Simulation summary

With ωB97M-V/SMD//B3LYP-D4 with no outer waters, we obtain for aqueous [Sc(HPO4)(H2O)5]⁺ (pentagonal bipyramidal, singlet, ligand bound by 2 phosphoryl O, protonated at phosphoryl O; ligand, in any protonation state: phosphate) a Wiberg bond order from Sc to the ligand's phosphoryl O of 0.48, a lowest Wiberg bond order from Sc to water of 0.31 and a highest Wiberg bond order from Sc to water of 0.35.